{"formula": "Fe-Al compound Fe₂Al", "sg": "#141", "case": "(110) face, 3.8 Å film", "xc": "HISS", "remark": "doubtful: it includes the strain energy of another functional's geometry", "γ_surf [J/m^2]": 1.90}
{"formula": "CdZn2S3", "sg": "P31m", "case": "(10-10) surface, 17.5 Å film", "xc": "DFT-PBEsol", "γ_surf [J/m^2]": 0.41}
{"formula": "Pt-Cu-Ga compound PtCuGa₄", "sg": "#123", "case": "(101) face, 13.5 Å film", "xc": "BEEF-vdW", "remark": "doubtful: it includes the strain energy of another functional's geometry", "γ_surf [J/m^2]": 0.86}
{"formula": "lanthanum copper iridium germanide LaCuIrGe₂", "sg": "#119", "case": "(100) face, 6.3 Å film", "xc": "DFT (LDA)", "remark": "doubtful: it includes the strain energy of another functional's geometry", "γ_surf [J/m^2]": 1.39}